Crystal  Space group  Functional  Result
Au7Sb3  Immm  r²SCAN  ε″ (interband, 3 eV) 8.3; ε″ (interband, 5 eV) 4.2
Zn5La2Ge  Cmcm, #63  r²SCAN  ε″ (interband, 0.5 eV) 71; ε″ (interband, 0.75 eV) 39; ε″ (interband, 1 eV) 29; ε″ (interband, 1.25 eV) 25; ε″ (interband, 1.5 eV) 25; ε″ (interband, 2 eV) 23
Mg6Au5  Immm  r²SCAN  ε″ (interband, 0.5 eV) 111; ε″ (interband, 0.75 eV) 80; ε″ (interband, 1 eV) 48; ε″ (interband, 1.25 eV) 33; ε″ (interband, 1.5 eV) 24; ε″ (interband, 2 eV) 14
Al2Ni7Ca3  R-3m, #166  r²SCAN  ε″ (interband, 0.5 eV) 100; ε″ (interband, 0.75 eV) 64; ε″ (interband, 1 eV) 48; ε″ (interband, 1.25 eV) 30; ε″ (interband, 1.5 eV) 22; ε″ (interband, 2 eV) 14
Ag2Ca4Ge  R-3m, #166  r²SCAN  ε″ (interband, 0.5 eV) 34; ε″ (interband, 0.75 eV) 30; ε″ (interband, 1 eV) 26; ε″ (interband, 1.25 eV) 32; ε″ (interband, 1.5 eV) 22; ε″ (interband, 2 eV) 16
BaIn2Sn2  I4/mmm  r²SCAN  ε″ (interband, 3 eV) 15; ε″ (interband, 5 eV) 4.3
Ca2MgRh5Si2  P4/mbm  r²SCAN  ε″ (interband, 3 eV) 7.7; ε″ (interband, 5 eV) 6.8
Zn2PtMgSr  Imm2, #44  r²SCAN  ε″ (interband, 0.5 eV) 74; ε″ (interband, 0.75 eV) 80; ε″ (interband, 1 eV) 46; ε″ (interband, 1.25 eV) 27; ε″ (interband, 1.5 eV) 18; ε″ (interband, 2 eV) 11
Zr2PdCu  P4/mmm  r²SCAN  ε″ (interband, 0.5 eV) 100; ε″ (interband, 0.75 eV) 79; ε″ (interband, 1 eV) 30; ε″ (interband, 1.25 eV) 21; ε″ (interband, 1.5 eV) 17; ε″ (interband, 2 eV) 13
CuNiYLa  F-43m, #216  r²SCAN  ε″ (interband, 3 eV) 13; ε″ (interband, 5 eV) 8.8
LaPtAu  C2/m  r²SCAN  ε″ (interband, 3 eV) 14; ε″ (interband, 5 eV) 8.2
ZrSc3N3  I-43m, #217  r²SCAN  ε″ (interband, 3 eV) 5.1; ε″ (interband, 5 eV) 4.8
Al4RhLa  Cmcm, #63  r²SCAN  ε″ (interband, 0.5 eV) 47; ε″ (interband, 0.75 eV) 53; ε″ (interband, 1 eV) 42; ε″ (interband, 1.25 eV) 34; ε″ (interband, 1.5 eV) 29; ε″ (interband, 2 eV) 19
GaHfRu2  P4/mmm, #123  r²SCAN  ε″ (interband, 3 eV) 21; ε″ (interband, 5 eV) 11
TiYP2  R-3m, #166  r²SCAN  ε″ (interband, 3 eV) 12; ε″ (interband, 5 eV) 9.4
HfMgP2  R-3m, #166  r²SCAN  ε″ (interband, 3 eV) 5.9; ε″ (interband, 5 eV) 13
InPdBa  Pbcm, #57  r²SCAN  ε″ (interband, 0.5 eV) 44; ε″ (interband, 0.75 eV) 35; ε″ (interband, 1 eV) 31; ε″ (interband, 1.25 eV) 28; ε″ (interband, 1.5 eV) 25; ε″ (interband, 2 eV) 15
InPt8Pd2  C2/m, #12  r²SCAN  ε″ (interband, 0.5 eV) 185; ε″ (interband, 0.75 eV) 105; ε″ (interband, 1 eV) 66; ε″ (interband, 1.25 eV) 47; ε″ (interband, 1.5 eV) 36; ε″ (interband, 2 eV) 23
ZnNiCa  C2/m, #12  r²SCAN  ε″ (interband, 3 eV) 8.6; ε″ (interband, 5 eV) 3.4
Pd8Cu  I4/mmm  r²SCAN  ε″ (interband, 3 eV) 9.2; ε″ (interband, 5 eV) 5.3
Hf4CNS2  P-3m1, #164  r²SCAN  ε″ (interband, 3 eV) 11; ε″ (interband, 5 eV) 5.9
HfScY2N4  P2/m, #10  r²SCAN  ε″ (interband, 3 eV) 2.7; ε″ (interband, 5 eV) 4.1
Al2AgBa  Cmcm, #63  r²SCAN  ε″ (interband, 3 eV) 14; ε″ (interband, 5 eV) 4.0
Au7MgBa2  P-4m2, #115  r²SCAN  ε″ (interband, 3 eV) 7.2; ε″ (interband, 5 eV) 5.4